vdW-DF2 gives a neutral missing In atom (v_In) (site 1 of 6) in In₆NP₃As₂ [Cm, No. 8] (supercell of 36 atoms) a calculated electronic gap between occupied and empty levels of 0.000 eV.
DFT-r2SCAN predicts that Pu4O4ICl3 [I4mm] has a ΔH_f of -3.0 eV/atom.
DFT-HSE06 gives Ir substituting for Ca (Ir_Ca) (site 1 of 2) in tricalcium divanadate [C2/m, No. 12] (1 out of 12) (remark: doubtful: the cell's symmetry or starting geometry may have kept it from a lower structure) an energy of substitution of 8.2 eV.
MACE-MPA-0 (machine-learned potential) gives Mn2IrN [P-6m2] a bulk modulus K of 272 GPa.
DFT-r2SCAN predicts that Co₃Pd₅Ni₂ [P3m1, No. 156] has a ΔH_f of 0.1 eV/atom.
DFT-HSE06 predicts that the (10-10) MnNiSe₂ surface [P-3m1, No. 164] (t_film = 6.3 Å) (remark: doubtful) has a largest local magnetic moment (spin contribution) of 4.418 μB.
vdW-DF-C09 predicts that ScPt₆Zn [P4/mmm, No. 123] has a DOS near E_F (about ±0.4 eV) of 0.698 states/eV per atom.
MACE-MPA-0 (machine-learned potential) predicts that a neutral missing S atom (Va_S) (site 2 of 5) in Mo₃VS₅Se₃ [P3m1, No. 156] (supercell size: 36 atoms, reference: pure elements) (remark: doubtful: it includes the strain energy of another functional's geometry) has a formation energy E_f of 2.4 eV.
PET-OMat-S (machine-learned potential) predicts that Cd substituting for Y (Cd_Y) in SrYF₅ [C2/c, No. 15] (1 out of 4) has an energy of substitution of 10.1 eV.
PET-MAD-S 1.6 (machine-learned potential) predicts that AgIr2Cu21 [P2/m] has a bulk modulus K of 146 GPa.
LAK gives NbTeS [P2/m, No. 10] a DOS near E_F (about ±0.4 eV) of 0.495 states/eV per atom.
DFT-r2SCAN predicts that a (100)-oriented slab of In₈Al (thickness ≈ 10 Å, Cd substituted for the outermost In) (remark: doubtful) has an E_vac − E_F of 3.9 eV.
DFT-HSE06 predicts that the (1 0 1) Ta₄RhCo surface [P4/mcc, No. 124] (t_film = 3.9 Å) has an E_vac − E_F of 4.0 eV.
SevenNet-l3i5 (machine-learned potential) gives the (0 1 0) MnIr₅ surface [Cmmm, No. 65] (t_film = 5.7 Å) a specific surface energy of 2.6 J m⁻².
DFT-r2SCAN predicts that the (0 1 0) WCo₅Pt₆ surface [Cmmm, No. 65] (t_film = 11.3 Å) has an E_vac − E_F of 4.8 eV.
DFT-r2SCAN predicts that SnGe4SSe4 [R3m] has a ΔH_f of -0.2 eV/atom.